First-principles data

InS2Se2Ta2 in Imm2, no. 44 by LDA → density of states within about 0.4 eV of the Fermi level 0.437 states/eV per atom
Na2PdNiO4 in P2/m, spins 120° spiral by AM05 → density of states within about 0.4 eV of the Fermi level 0.427 states/eV per atom, largest spin moment on one atom 1.379 μB, energy relative to the parallel start 19.00 meV per Ni atom
C2NbW in Pmm2, no. 25, +3% uniaxial strain along [100] by rev-vdW-DF2 → density of states within about 0.4 eV of the Fermi level 0.548 states/eV per atom
C7Si9 in P3m1, no. 156, at 8 GPa by r²SCAN+rVV10 → density of states within about 0.4 eV of the Fermi level 0.155 states/eV per atom
Ag6BiO8Sb in R3, no. 146 by TM → density of states within about 0.4 eV of the Fermi level 0.312 states/eV per atom
CGeSi2 in Cmm2, no. 35 by r2SCAN → density of states within about 0.4 eV of the Fermi level 0.044 states/eV per atom
Al8CoMo2Pt in R3, no. 146, -1.5% biaxial strain in the (10-10) plane by PBEsol → density of states within about 0.4 eV of the Fermi level 0.385 states/eV per atom, energy relative to the unstrained cell 6.147 meV/atom, mean in-plane stress, positive in tension -4.517 GPa
Al2Ni in I4/mcm, no. 140 by rSCAN → density of states within about 0.4 eV of the Fermi level 0.373 states/eV per atom